At the r²SCAN level, Be1 S2 Zn1 (Cm, no. 8) shows a shear modulus of 49.3 GPa, a Young's modulus of 124 GPa, a Poisson ratio of 0.26, a density of 3.41 g/cm³, a hydrostatic bulk modulus of 87.1 GPa and a universal anisotropy index of 0.56.